DFT results

With DFT-r2SCAN, we obtain for RbInO2 (Pna21, #33) a density of 4.94 g/cm³, an energy above competing phases of 60 meV/atom and a cohesive energy of 3.88 eV/atom.
Calculations on Al6C5 (C2/m, #12) with DFT-r2SCAN yield a density of 3.02 g/cm³ and a cohesive energy of 5.50 eV/atom.
With DFT-r2SCAN, we obtain for CaY2Hf3Te3 (I4/mmm, #139) a shear modulus of 35 GPa and a Young's modulus of 90 GPa.
With the study of a defect (r²SCAN, against HSE06's band edges), we obtain for a fluorine interstitial defect in B1 MgO a defect's formation energy in mid-gap, under the growth that favours it of 4.72 eV and a mid-gap cost of interstitial F from its element of 1.39 eV.
With r²SCAN+rVV10, we obtain for Rb2CdZnH2Te2 (Pna21, #33) a volume of 27.9 Å³ per atom.
Calculations on Mg38TeSe31S6 (P-6, #174) with DFT-r2SCAN yield a volume of 20.2 Å³ per atom.
With DFT-r2SCAN, we obtain for a (10-11)-oriented alpha-Zr surface a work function of 3.80 eV. In experiments on Zr (P63/mmc), the work function is 4.09 eV.
With DFT-r2SCAN, we obtain for a (01-13)-oriented Y5Cu4Bi3 surface (P-3m1, #164) a surface energy of 0.84 J/m².
Calculations on La3TaN4 (C2/m, #12) with DFT-r2SCAN yield a volume of 15.7 Å³ per atom.
With r²SCAN+rVV10, we obtain for Mg2TlSn2As5 (C2221) a formation energy of -0.27 eV per atom.
Calculations on Mg2Ir3Zn (P63/mmc, #194) with a learned potential, on a structure that the potential relaxed and DFT didn't yield a volume by a learned potential, on a structure that it relaxed and DFT didn't of 15.90 Å³ per atom, a formation energy by a learned potential, on a structure that it relaxed and DFT didn't of -0.214 eV per atom and an energy above rivals by a learned potential, on a structure that it relaxed and DFT didn't of 77 meV per atom.
With DFT-r2SCAN, we obtain for Pb4GeS5 (P1, #1) (NSP calculation) a calculated band gap of 0.96 eV.
With DFT-r2SCAN, we obtain for Ta2Pb (P4/nmm, #129) a formation energy of 0.22 eV per atom.
With r²SCAN, against HSE06's band edges, we obtain for a hydrogen interstitial defect in NbO2 (P21/c, #14) a defect's donor level, below the conduction-band bottom of 0.11 eV, a defect's acceptor level, above the valence-band top of 1.06 eV, a defect's deepest level, from the nearer band edge of 0.11 eV and a formation energy of interstitial H⁺ at the valence-band top of 0.68 eV.
With DFT-r2SCAN, we obtain for Ce8BiTh3O24 (P3m1, #156) a bulk modulus of 167 GPa.
With r²SCAN+rVV10, we obtain for SrCaSi (Pnma, #62) a net magnetic moment of 0.00 μB per atom.
With DFT-r2SCAN, we obtain for the (010) surface of Cu2Mo4O13 (P-1) a surface energy of 0.25 J/m².
With r²SCAN+rVV10, we obtain for GeOsS (Pmn21, #31) an energy of the cheapest swap of two unlike atoms of 5.10 eV.
With r²SCAN+U, we obtain for KLiFe2Si4O12 (C2/m, #12) a calculated least direct gap of 2.55 eV.
With DFT-HSE06, we obtain for K2Os2O9 (P-1, #2) a calculated least direct gap of 2.70 eV.
Calculations on Ti6N7 (P-3m1, #164) with DFT-r2SCAN yield a density of 5.18 g/cm³, a cohesive energy of 6.45 eV/atom and a states at Fermi level of 0.379 per eV per atom.
With RPBE, we obtain for the (11-21) surface of ZrFeP (P-62m) an adsorption energy of N by RPBE of -1.31 eV.
Calculations on CoGe3 (Cmce, #64) with DFT-r2SCAN yield a density of 7.41 g/cm³, an energy above competing phases of 140 meV/atom, a cohesive energy of 4.00 eV/atom and a states at Fermi level of 0.39 per eV per atom.
With the study of doping limits (r²SCAN, against HSE06's band edges), we obtain for MgSe (P42/mnm, #136) a p-type doping limit above the valence-band top of 0.42 eV, a n-type doping limit below the conduction-band bottom of -0.62 eV and a higher doping limit of 0.42 eV.